Calculated properties

crystal; symmetry; system; functional; remark; result
orthorhombic Co₄Ni₃; No. 71; (100) surface plane, 6.1 Å thick film; vdW-DF-cx; -; "density of states N(E) averaged over approximately EF ± 0.2 eV 1.181 states/eV per atom; spin polarization near the Fermi level -69.08 %; largest on-site spin moment 1.865 Bohr magnetons"
Ca2Sn2AsP; -; (110) film, about 12 Å thick, with Y for the outermost Ca; DFT-PBEsol; doubtful; density of states N(E) averaged over approximately EF ± 0.2 eV 0.231 states/eV per atom
tetragonal PdTi₅; No. 123; -; BLYP; -; density of states N(E) averaged over approximately EF ± 0.2 eV 1.327 states/eV per atom
monoclinic Hf₂S₃; No. 12; (010) surface plane, 5.3 Å thick film; DFT-HSE06; -; density of states N(E) averaged over approximately EF ± 0.2 eV 0.212 states/eV per atom
trigonal In₂MgRh₃; No. 164; (10-10) surface plane, 11.6 Å thick film; DFT (LDA); -; density of states N(E) averaged over approximately EF ± 0.2 eV 0.427 states/eV per atom
tetragonal Ge₂Hf₂Ta; No. 127; -; DFT-r2SCAN; -; density of states N(E) averaged over approximately EF ± 0.2 eV 0.353 states/eV per atom
tetragonal PtRh₂Ru; No. 119; (100) surface plane, 7.6 Å thick film; TM; -; density of states N(E) averaged over approximately EF ± 0.2 eV 1.732 states/eV per atom
hexagonal AgCuSr; No. 187; (11-20) surface plane, 6.7 Å thick film; DFT-PBEsol; doubtful; density of states N(E) averaged over approximately EF ± 0.2 eV 0.368 states/eV per atom
hexagonal Al₃Zn₄; No. 176; (0001) surface plane, 11.5 Å thick film; HSEsol; doubtful; density of states N(E) averaged over approximately EF ± 0.2 eV 0.310 states/eV per atom
tetragonal InPSr; No. 129; (100) surface plane, 10.7 Å thick film; DFT-HSE06; -; density of states N(E) averaged over approximately EF ± 0.2 eV 0.222 states/eV per atom
tetragonal Fe₄Sn₆Y; No. 121; (001) surface plane, 14.1 Å thick film; DFT-HSE06; -; "density of states N(E) averaged over approximately EF ± 0.2 eV 0.321 states/eV per atom; spin polarization near the Fermi level -24.66 %; largest on-site spin moment 3.020 Bohr magnetons"
PtNi6Zn2; C2/m; (100) surface, 15.1 Å film; DFT-PBEsol; -; "density of states N(E) averaged over approximately EF ± 0.2 eV 1.244 states/eV per atom; spin polarization near the Fermi level -58.63 %; largest on-site spin moment 0.675 Bohr magnetons"